First-principles data

Task: estimate the HSE result for Lu replacing Hf next to Sn replacing Hf in baddeleyite-type HfO2 (charge 0, spin 1/2, about C1 symmetry, nucleus: Hf with 7 O at 2.00 to 2.32 Å, 2.15 Å from the atom with the most spin).
Answer: spin density integrated over the atom's Voronoi cell -0.015 electrons, net s-electron spin within the atom's projector augmented-wave sphere -0.001 electrons, l = 1 component of the spin population in the atom's PAW sphere -0.001 electrons and d-projected spin magnetization within the atom's PAW sphere -0.015 electrons

Task: estimate the HSE result for Sc replacing Si next to a C interstitial in 4H-SiC (P6_3mc, hexagonal) (4H polytype, charge -2, spin 1/2, on the quasi-cubic site of Si, about Cs symmetry, nucleus: Si with 5 C at 1.86 to 1.94 Å, 1.86 Å from the atom with the most spin).
Answer: spin density integrated over the atom's Voronoi cell 0.014 electrons, net s-electron spin within the atom's projector augmented-wave sphere -0.004 electrons, l = 1 component of the spin population in the atom's PAW sphere -0.005 electrons and d-projected spin magnetization within the atom's PAW sphere 0.020 electrons